DFT results

OFR2 predicts that tetragonal Au2 Mn1 Pt9 (P4/mmm, no. 123) (under biaxial strain of -1.5% in the (100) plane) has a calculated band gap Eg of 0.00 eV.

rev-vdW-DF2 gives tetragonal Cu4 Sc3 (I4/mmm, no. 139) a calculated band gap Eg of 0.00 eV.